First-principles data

Ba2LiAg3Sn4 (P-4m2) by PET-OMat-S (machine-learned potential) => arithmetic mean of the Voigt and Reuss shear moduli 17.06 GPa, E_VRH 45.22 GPa, c11 67.10 GPa, c12 26.06 GPa, c13 35.47 GPa, c33 61.21 GPa
Mn3Ta5 (P4/mmm) by MACE-MPA-0 (machine-learned potential) => K0 260 GPa
HfN3NbTi (P3m1, no. 156) by SCAN => electronic DOS in a window of about ±0.2 eV centered on the Fermi energy 0.371 states/eV per atom
Br6C18 (Fdd2, no. 43), at 4.5 gigapascals by r²SCAN+D3(BJ) => theoretical energy gap 1.23 eV
HgGe3C2 (P3m1) by PBEsol => volume 16.5 Å³ per atom
C4H6 (C2/m), -1.5% biaxial strain in the (001) plane by LDA => volume 7.5 Å³ per atom
ordered Ga2Si0.75Ge0.25O (C2, no. 5), (100) plane strained biaxially by +1.5% by PBEsol => electronic DOS in a window of about ±0.4 eV centered on the Fermi energy 0.109 states/eV per atom, strain energy per atom 3.609 meV atom⁻¹, average in-plane normal stress (+ tensile, − compressive) 2.371 GPa
CaO7Ti2Zr (C2, no. 5) by revTPSS => hole eff. mass (directional harmonic avg.) 1.872 m_e
AgLi3Lu4Se8 (P-3m1, no. 164) by PBEsol => threshold energy for strong absorption (10 per micrometer) 2.165 eV, reflectance R at λ = 589 nm 33.15 %, refractive index at a wavelength of 589 nm 3.668, extinction coefficient κ (λ = 589 nm) 0.399, refractive index at a wavelength of 193 nm 2.203, extinction coefficient κ (λ = 193 nm) 2.128
Y2Hf3N4 (P-3m1) by PET-OMat-S (machine-learned potential) => volume 14.2 Å³ per atom
Ag2AsBiCs4 (Amm2, no. 38) by PBEsol => formation enthalpy -0.35 eV/atom
ScAg3As2O8 (C2/m) by HSE06 => volume 13.6 Å³ per atom